Computed values

Calculations on polar orthorhombic (Pca21) HfO2 with Ce on 12.5% of the cation sites, with the dopants filling adjacent cation planes in turn, normal to the polar phase's a axis (stress-free, Hf28Ce4O64 cell, uniform polarization reversal with oxygen crossing the cation planes, through Pbcm) with HSE06 on r²SCAN+rVV10 geometries yield a calculated bandgap (at the transition state) of 3.79 eV.
Calculations on the breaking of the Si-Ge bond in a cluster model of SiGe, Si(OH)3-GeH3, on reaction with HF2⁻ in the aqueous phase (1 M etchant, 3 more waters treated explicitly, associative channel) with ωB97M-V/SMD//B3LYP-D4 (remark: this method missed its lab check; the change with temperature is unreliable; ωB97M-V's barriers for Ge and SiGe are far above those from measured etch rates) yield an activation free energy at 80 °C (largest rise from the reactants or any earlier minimum) of 50.7 kJ/mol and a log₁₀(k_TST/s⁻¹) per bond (80 °C, [etchant] = 1 M) of 5.4.
Calculations on the reaction O-Si(SiCl3)Cl2* + NH3 → O-Si(SiCl3)Cl(NH2)* + HCl (co-reactant's ligand exchange; following O-H* + Si2Cl6 → O-Si(SiCl3)Cl2* + HCl; the grafted Si is bonded to one O of the surface; SiCl3 = trichlorosilyl) on α-cristobalite SiO2(101) surface with a single-silanol density of 4.9 nm⁻² (surface cell area 1.63 nm²) with r²SCAN+rVV10 (remark: the saddle covers only part of the step) yield a zero-point correction to Ea from the adsorbed state of -0.09 eV and a ZPE(TS) − ZPE(separated reactants) of 0.10 eV.
Calculations on electron-attachment-induced OH loss from gas-phase TaF(OH) giving TaF⁻ with r²SCAN-D4//ωB97X-D3(BJ) (remark: not checked against measurements; a ground state's spin is unsure) yield a reaction threshold energy from thermochemistry at 0 K of 5.02 eV.